Br6RhSc [C2, monoclinic], in the RhAlBr6 lattice; r2SCAN+D3(BJ); frequency of the lowest Γ-point optical mode (negative values denote imaginary frequencies): 68.36 cm-1
AlB4Zr [Pmmm, orthorhombic], m/n superlattice, m = 1, n = 1; HISS; N(E) within ~0.4 eV of EF: 0.116 states/eV per atom
TiPd7 [I4/mmm], +2.4% biaxial strain in the (100) plane; PET-OMAD-S (machine-learned potential); frequency of the lowest Γ-point optical mode (negative values denote imaginary frequencies): 89.05 cm-1
HfTaGa [Ima2]; PBEsol; bulk elastic modulus: 165 GPa
Y2Ir2Ga [Immm]; HISS; N(E) within ~0.2 eV of EF: 0.320 states/eV per atom; Hill shear modulus: 46.93 GPa; E_VRH: 126.5 GPa; Voigt-Reuss-Hill Poisson ratio ν_VRH: 0.348; isotropic aggregate VP: 4.373 km s⁻¹; polycrystalline transverse sound velocity: 2.113 km s⁻¹
BaO2V [R-3m, rhombohedral]; CHGNet 0.3.0 (machine-learned potential) (remark: not the ground state); mean atomic volume: 15.1 Å³ per atom
Ge2H3NaO5 [P1, triclinic]; r²SCAN; computed direct band gap: 2.335 eV
SrSn2 [P-3m1]; PET-MAD-S 1.6 (machine-learned potential); mean atomic volume: 32.8 Å³ per atom
HfS4Sr2 [I4/mmm, tetragonal], in the Ba2HfS4 lattice; AM05; computed band gap: 0.74 eV
BaCaF2 [R-3m]; PBEsol; bulk elastic modulus: 41 GPa
B2PSb [R3m, rhombohedral]; MS-PBEl; mean atomic volume: 14.9 Å³ per atom
AlAs2Ga2N [Imm2, orthorhombic], ε_[100] = +0.75%, uniaxial; GAM; frequency of the lowest Γ-point optical mode (negative values denote imaginary frequencies): 78.41 cm-1